| Crystal | Symmetry | Case | Functional | Remark | Result | observed |
|---|---|---|---|---|---|---|
| orthorhombic BaCa3Te4 | Cmmm | - | r2SCAN | doubtful | m_e* 0.38 m₀ | - |
| hexagonal BiF3 | P63/mmc | at p = 5 GPa | HSE06+BSE | - | electron–hole binding energy of the lowest direct excitonic state 0.784 eV; spectral position of the lowest-energy bright exciton 6.161 eV; threshold energy for strong absorption (10 per micrometer) 5.931 eV; optical reflectance for 589 nm light 12.33 %; index of refraction at 589 nm 2.082 | BiF3 (phase not stated) at ambient pressure: refractive index = 1.74 (at 589 nm) |
| C10H24N2O4 | C2/m | - | r2SCAN+D3(BJ) | - | theoretical E_gap 4.02 eV | - |
| rhombohedral ZrTiPd2Si2 | R3m | - | PBEsol | - | theoretical E_g^dir 1.197 eV | - |
| Zn2CdMg4STe6 | Cm | - | PET-MAD-S 1.6 (machine-learned potential) | - | lowest optical phonon frequency at Γ (imaginary shown as negative) 34.88 cm^-1 | - |
| hexagonal Mg2CoAl | P63/mmc | - | HSE06 | - | volume per atom 16.3 Å^3/atom | - |
| monoclinic Mn2GeCl6 | C2/m | lattice parameters set to Mn2GeBr6 values | HSE06 | - | magnetic moment per atom 1.11 μB per atom | - |
| tetragonal MnCu7 | I4/mmm | - | MACE-MPA-0 (machine-learned potential) | - | ΔE_f 0.05 eV per atom | - |